DFT results

compound, space group, theory, remark, energy of formation [eV per atom]
BiPd, Pm-3m, DFT (PBEsol), -, -0.22
Sc5In2N7, C2/m, DFT (PBEsol), -, -1.42
MnGe4Se2Te3, I4mm, DFT-LDA, -, -0.07
Pb2SSe, Pmm2, revPBE, doubtful: it includes the strain energy of another functional's geometry, -0.51